| compound | space group | theory | remark | formation energy [eV per atom] |
|---|---|---|---|---|
| HfCu2MgTe4 | I-42m | PET-OMat-S (machine-learned potential) | - | -0.42 |
| Mg2SeBr2 | P-3m1 | r2SCAN+D4 | - | -1.74 |
| SnAu6Sb | Fm-3m | HSE06 hybrid DFT | doubtful: it includes the strain energy of another functional's geometry | 0.04 |
| CoNiGe4 | R-3m | MACE-MPA-0 (machine-learned potential) | - | -0.17 |